First-principles data

LaHPo (space group P-6m2, #187), titanium-on-lanthanum substitution (Ti_La), under the most favorable growth conditions for the defect | r²SCAN with HSE06 band edges | defect formation energy at the valence band maximum (q = +1) 1.16 eV | defect formation energy at the valence band maximum (q = 0) 2.57 eV | defect formation energy at the valence band maximum (q = -1) 4.32 eV | defect formation energy at the valence band maximum (q = -2) 6.90 eV
AgZnPS4 (space group Pna21, #33), sulfur vacancy (V_S), 4a site (0.17, 0.95, 0.85), most favorable growth conditions for the defect | r²SCAN with HSE06 band edges (remark: further charges may be stable) | midgap formation energy 1.55 eV
C9H7AgN2 (space group P21, #4), oxygen-on-nitrogen substitution (O_N), Wyckoff position 2a at (0.02, 0.51, 0.29), chemical potentials set by the host's decomposition phases | r²SCAN+rVV10 with HSE06 band edges | midgap formation energy 2.67 eV
(101) Sr2ZnO3 surface (space group Pnma, #62), top layer Zn, then O | r2SCAN | surface energy γ 1.09 J/m²
β-Ga2O3 (space group C2/m, #12), complex of a silicon-on-gallium substitution and a calcium-on-gallium substitution (Si_Ga–Ca_Ga) | HSE06 | μ_spin(q = +1) 1 Bohr magnetons | μ_spin(q = 0) 0 Bohr magnetons
kyanite-type Al2GeO5, nitrogen-on-oxygen substitution (N_O), Wyckoff site 2i, x = 0.25, y = 0.51, z = 0.73 | HSE06 (remark: further charges may be stable) | acceptor level (0/-1) above Ev 2.99 eV | acceptor level (0/-1) below Ec 3.05 eV
(100) Sc3Ni4Ge4 surface (space group Immm, #71), top layer Sc3Ni4Ge4, then Sc3Ni4Ge4 | r2SCAN | surface energy γ 1.91 J/m²
MnNi3Al2 (space group P-3m1), (01-12) surface, ending in MnNi3Al2 over MnNi3Al2 | r2SCAN | Ni magnetic moment (topmost sites, within atomic spheres) 0.29 Bohr magnetons | Mn magnetic moment (topmost sites, within atomic spheres) 3.97 Bohr magnetons
(101) ScMn2Ga5 surface (space group I4/mmm, #139), top layer Ga, then Mn and, on the other side, top layer Ga, then Ga and Mn | r2SCAN | averaged surface energy E_surf 1.25 J/m² | mean tensile surface stress τ (in-plane average) 1.0 N/m
CaLaAgTe3 (space group P21/m, #11), zirconium-on-lanthanum substitution (Zr_La) | HSE06 | donor level (+1/0) above Ev 1.03 eV | donor level (+1/0) below Ec 0.23 eV
ZnSe, complex of an indium-on-zinc substitution and an aluminum-on-zinc substitution (In_Zn–Al_Zn) | HSE06 | transition level (+2/0) above Ev 2.19 eV | transition level (+2/0) below Ec 0.23 eV
BaMoO4 (space group P21/m, #11), hydrogen at an interstitial site (H_i) | r²SCAN with HSE06 band edges (remark: further charges may be stable) | transition level (+1/-1) above Ev 3.99 eV | transition level (+1/-1) below Ec 1.61 eV